First-principles data

We ran DFT-HSE06 on PbAl₇Ga₇CdAs₁₆ (C2, no. 5) and found that its ΔE vs. competing phases is 27 meV atom⁻¹.
We ran DFT-r2SCAN on the (1 1 1) facet of calcium orthostannate (Ca₂SnO₄) (Pbam, no. 55) and found that its r2SCAN Ead(H₂O) is -1.12 eV.
We ran DFT-HSE06 on Ca3AsN (Pnma) and found that its calculated smallest valence-to-conduction band separation at the same k-point is 1.68 eV and its calculated band-gap energy (incl. SOC) is 1.64 eV.
Measurements on HgCrO4 (P21/c) find a density of 6.14 g/cm³. When mercuric chromate (HgCrO₄) (P2₁/c, no. 14) is calculated with DFT-r2SCAN, the density is 6.07 g/cc, the ΔE vs. competing phases is -24 meV atom⁻¹ and the E_coh per atom is 3.88 eV/atom.
When Bi₃AsO₆ (P1̄, no. 2) is calculated with DFT-r2SCAN, the bulk modulus B0 is 48 GPa.
We ran r2SCAN+U on ZrFeF₆ (Immm, no. 71) and found that its net spin moment is 0.00 μ_B/atom.
When the (211) surface of KNaB2Te2O10 (Pna21) is calculated with DFT-r2SCAN (remark: perhaps lowered by a distortion), the E_surf is 0.94 J/m^2.
When Sn₂In₂Ba₃Br₂ (P6₃/mmc, no. 194) is calculated with r2SCAN+rVV10, the formation energy per atom is -1.29 eV/atom.
We ran HSEsol on NiGe2O6 (P42/mnm) and found that its volume is 8.8 Å³ per atom.
We ran DD-RSH-CAM with spin-orbit coupling on Tl₃CsF₄ (P4/nmm, no. 129) and found that its calculated Eg^dir − Eg (DD-RSH-CAM) is 0.08 eV.
When the (100) surface of K2PdAs2 (Cmcm) is calculated with r2SCAN+rVV10, the E_surf is 0.23 J/m^2.
We ran DFT-HSE06 on Al₂Ga₃LiTe₂Se₆ (C2, no. 5) and found that its calculated smallest valence-to-conduction band separation at the same k-point is 1.89 eV and its calculated band-gap energy (incl. SOC) is 1.75 eV.
We ran r2SCAN+rVV10 on Ir₂CsP₂(0 0 1) (I4/mmm, no. 139) and found that its E_surf is 0.51 J/m^2.
We ran r2SCAN+rVV10 on Sr2PtGe (Amm2) and found that its calculated VBM–CBM gap is 0.00 eV.
We ran r2SCAN+U+rVV10 on O3-cobalt dioxide and found that its G-modulus is 44 GPa and its Young's modulus is 111 GPa.
When Al₇Ge₁₃Si₄Te₈ (P3m1, no. 156) is calculated with optB86b-vdW, the formation energy per atom is -0.15 eV/atom.
We ran DFT-r2SCAN on barium ruthenate (BaRuO₃) (P6₃/mmc, no. 194) and found that its ⟨γ⟩_Wulff is 0.90 J/m^2, its proportion of the equilibrium particle surface occupied by the dominant facet type is 40 %, its degree of flatness of the equilibrium particle shape is 1 and its E_form (5 nm NP) is -1.928 eV/atom.
When the (0001) surface of CaHf2ZrN4 (R-3m) is calculated with DFT-r2SCAN, the work function is 3.29 eV.
When Pt2Sn (P4/mmm) is calculated with r2SCAN+rVV10, the net spin moment is 0.00 μ_B/atom.
When MoGa₂O₆ (Pbcn, no. 60) is calculated with DFT-r2SCAN, the net spin moment is 0.00 μ_B/atom.
When TeO3 (R-3c) is measured, the density is 5.07 g/cm³. When TeO3 (Im-3) is calculated with r2SCAN+rVV10, the density is 6.11 g/cc, the ΔE vs. competing phases is 49 meV atom⁻¹ and the E_coh per atom is 3.72 eV/atom.
When AuBaAs(112̄3) (P6₃/mmc, no. 194) is calculated with DFT-r2SCAN, the E_surf is 0.67 J/m^2.
We ran DFT-r2SCAN on Zr₂PbO₆ (Pc, no. 7) and found that its density is 7.34 g/cc, its ΔE vs. competing phases is 32 meV atom⁻¹ and its E_coh per atom is 6.26 eV/atom.
When Bi₇SbO₁₂ (Pm, no. 6) is calculated with DFT-r2SCAN, the density is 8.67 g/cc and the E_coh per atom is 3.89 eV/atom.
When Cu2GaBS4 (I-4) is calculated with r2SCANh, the net spin moment is 0.00 μ_B/atom.
When LiPb3SiSe4Br3 (P-3) is calculated with DFT-HSE06, the net spin moment is 0.00 μ_B/atom.
We ran r2SCAN, from the Fermi surface on Rh₃Ni₂La (P6/mmm, no. 191) and found that its directionally averaged Drude plasma energy is 4.67 eV.
We ran DFT-r2SCAN on the (112) surface of Pd8AuZn2 (C2/m) and found that its E_surf is 1.42 J/m^2.
We ran DFT-r2SCAN on CuLu₂KS₄(0 0 1) (Cmcm, no. 63) and found that its E_surf is 0.57 J/m^2.
We ran DFT-HSE06 on AlNiCuBr₆ (R3, no. 146) and found that its calculated VBM–CBM gap is 2.95 eV.
When the (211) surface of Rh2FeGa (Fm-3m) is calculated with DFT-r2SCAN, the work function is 4.35 eV.
When Os₆Y₂Ba₂LiSi₆ (I4/mmm, no. 139) is calculated with DFT-r2SCAN, the density is 8.21 g/cc, the E_coh per atom is 5.95 eV/atom and the electronic density of states at the Fermi level N(EF) is 0.41 per eV per atom.